Q: What does vdW-DF2 give for Sc3Mn2Ag (space group P4/mmm)?
A: The mean density of states in a window of roughly ±0.2 eV centred on EF is 1.124 states/eV per atom, the spin polarization near EF is -60.75 % and the maximum atom-resolved spin moment is 1.973 μ_B.